Fe5Al2 [R-3m], neutral Fe vacancy (site 2 of 3), 28-atom cell, Fe-rich | r²SCAN | defect formation energy 1.68 eV